Computed values

## GeSi11 [P1], Ga substituting for Si (site 4 of 6), 1 in 33
GGA-PBE results
lattice parameter a: 5.502 angstrom
unit-cell parameter b: 6.742 angstrom
cell parameter along the c axis: 7.785 angstrom
average bond length at the dopant site (4 nearest neighbors): 2.427 angstrom
volumetric strain based on volume per atom: 0.560 %

## ordered W₀.₅Mo₀.₅O₃ [P4mm], N(O) (next to 1 W), doped with 4.17% nitrogen
GGA-PBEsol results
lattice parameter a: 5.314 angstrom
cell parameter along the c axis: 3.963 angstrom
average distance from the dopant site to its nearest neighbor: 1.803 angstrom
volumetric strain based on volume per atom: 0.365 %